[r2SCAN+rVV10] ZrY₃F [Pm-3m]: atomic volume = 23.9 Å³/atom
[DFT-r2SCAN] Mn₄Zr₃Ge₄ [Immm]: ρ_calc = 7.08 g/cc, decomposition energy (negative if stable) = 42 meV/atom, cohesive energy E_c = 4.70 eV per atom, electronic density of states at the Fermi level N(E_F) = 0.45 per eV per atom